Simulation summary

Crystal & Space group & Theory & DOS within ~0.4 eV of E_F [states/eV per atom] \\
\hline
VWIrRh₅ & Amm2, #38 & WC & 0.676 \\